Y6GaBi2 (No. 157), lanthanum on the yttrium site (11-fold site), 1/18 substitution | GGA-PBEsol | density of states N(E) averaged over approximately EF ± 0.4 eV 1.352 states/eV per atom
L12 NbRu3 (Pm-3m), Gd substituting for Nb, 1 in 8 | BEEF-vdW | density of states N(E) averaged over approximately EF ± 0.4 eV 1.154 states/eV per atom | spin polarization near EF 0.84 % | M_tot per cell 6.91 μB | highest spin magnetic moment among all atomic sites 6.754 μB
NiAuSn4 (No. 14) | MS0 | density of states N(E) averaged over approximately EF ± 0.4 eV 0.413 states/eV per atom
TaMo4Se10 (P1) | r2SCAN+D3(BJ) | density of states N(E) averaged over approximately EF ± 0.4 eV 0.355 states/eV per atom
Ca3CuN2O (P4/mmm) | HSE | density of states N(E) averaged over approximately EF ± 0.4 eV 0.366 states/eV per atom
La4PtPd3 (No. 25) | GGA-PBEsol | density of states N(E) averaged over approximately EF ± 0.4 eV 0.750 states/eV per atom | isotropic shear modulus μ (Hill approximation) 21.18 GPa | Hill Young's modulus EH 58.35 GPa | Poisson's ratio (Voigt–Reuss–Hill average) 0.377
L12 AgCu3, neutral silver-on-copper antisite defect, 32 atoms per supercell | GGA-PBEsol | density of states N(E) averaged over approximately EF ± 0.4 eV 0.304 states/eV per atom
CuAl2-type Ta2Ni (I4/mcm), Li substituting for Ni, 25% Li | HSE | density of states N(E) averaged over approximately EF ± 0.4 eV 0.718 states/eV per atom
LaRhCoAs2 (P4/nmm), Ga substituting for As (5-fold site), 25% Ga | r²SCAN | density of states N(E) averaged over approximately EF ± 0.4 eV 0.495 states/eV per atom
Sc3MoN4 (No. 13), sulfur on the nitrogen site (next to 1 Mo and 5 Sc), 1/16 substitution | r2SCAN+SOC | density of states N(E) averaged over approximately EF ± 0.4 eV 0.203 states/eV per atom
BaPt2Zn2 (No. 139), neutral interstitial hydrogen atom, 25 atoms per supercell | HSE03 | density of states N(E) averaged over approximately EF ± 0.4 eV 0.296 states/eV per atom
YTi2Rh2 (No. 139), neutral rhodium vacancy, 25 atoms per supercell | HSE12s | density of states N(E) averaged over approximately EF ± 0.4 eV 0.850 states/eV per atom
Ti3Pd3Ge2Si (No. 189) | MS2 (remark: doubtful: the average over energy may be far from the value at the Fermi level itself, and can even change the other way) | density of states N(E) averaged over approximately EF ± 0.4 eV 0.594 states/eV per atom
MgTi3C (No. 221), indium on the magnesium site, 1/8 substitution | HSE12 | density of states N(E) averaged over approximately EF ± 0.4 eV 0.378 states/eV per atom
Mg4In3 (No. 176), silicon on the indium site, 5.56% Si-doped | HSE | density of states N(E) averaged over approximately EF ± 0.4 eV 0.361 states/eV per atom
B1 TaC, aluminum on the tantalum site, 6.25% Al-doped | TM | density of states N(E) averaged over approximately EF ± 0.4 eV 0.321 states/eV per atom
LaTiO3 (No. 2), neutral lanthanum interstitial, 30 atoms per supercell | HISS+SOC | density of states N(E) averaged over approximately EF ± 0.4 eV 0.141 states/eV per atom
Li2WPd9 (No. 123) | GGA-PBEsol | density of states N(E) averaged over approximately EF ± 0.4 eV 0.812 states/eV per atom
Nb5Te4 (No. 87) | r2SCAN+D3(BJ)-ATM | density of states N(E) averaged over approximately EF ± 0.4 eV 0.576 states/eV per atom
BaCaCoN2 (No. 12), sulfur on the nitrogen site (5-fold site), 25% S-doped | AM05 | density of states N(E) averaged over approximately EF ± 0.4 eV 0.553 states/eV per atom | spin polarization near EF -24.41 % | M_tot per cell 1.47 μB | highest spin magnetic moment among all atomic sites 0.637 μB
Ba2Au4AgZn3 (No. 21), potassium on the barium site, 1/6 substitution | r²SCAN | density of states N(E) averaged over approximately EF ± 0.4 eV 0.377 states/eV per atom
Ni2BiSbAsP (No. 4) | GGA-PBEsol | density of states N(E) averaged over approximately EF ± 0.4 eV 0.435 states/eV per atom | mixing enthalpy with respect to P21 Ni2BiSbAs2 and P21 Ni2BiSbP2 12.59 meV per atom
ordered Zr0.5Ti0.5Se2 (No. 10), bismuth on the selenium site (next to 2 Ti and 1 Zr), 1/16 substitution | MS-B86bl | density of states N(E) averaged over approximately EF ± 0.4 eV 0.340 states/eV per atom
V3Rh2 (No. 69) | MS-PBEl | density of states N(E) averaged over approximately EF ± 0.4 eV 1.062 states/eV per atom
TaPt2SSe5 (No. 8), neutral tantalum vacancy, 36 atoms per supercell | BEEF-vdW | density of states N(E) averaged over approximately EF ± 0.4 eV 0.232 states/eV per atom
ScIn (P4/mmm), Hf substituting for Sc, 1 in 16 | HSE | density of states N(E) averaged over approximately EF ± 0.4 eV 0.625 states/eV per atom
ScTiRh (No. 129), iron on the rhodium site, 1/8 substitution | BEEF-vdW | density of states N(E) averaged over approximately EF ± 0.4 eV 1.093 states/eV per atom
Ca3Pd2 (No. 127), neutral interstitial nitrogen atom, 30 atoms per supercell | HSE | density of states N(E) averaged over approximately EF ± 0.4 eV 0.332 states/eV per atom
ZrIrGa2 (No. 63), neutral interstitial boron atom, 32 atoms per supercell | HISS | density of states N(E) averaged over approximately EF ± 0.4 eV 0.273 states/eV per atom
Fe2P-type Pt2Ge, palladium on the platinum site (10-fold site), 5.56% Pd-doped | optPBE-vdW (remark: doubtful) | density of states N(E) averaged over approximately EF ± 0.4 eV 0.225 states/eV per atom
SrCa2Cu2 (P4/mbm), Hf substituting for Sr, 1 in 6 | HSE | density of states N(E) averaged over approximately EF ± 0.4 eV 0.577 states/eV per atom
MAX-phase Mo2GaC | vdW-DF-cx | density of states N(E) averaged over approximately EF ± 0.4 eV 0.591 states/eV per atom